## barium indium oxide(001) slab [C2/m], 17.8 Å thick
SCAN+rVV10 results
electron affinity: 3.5 eV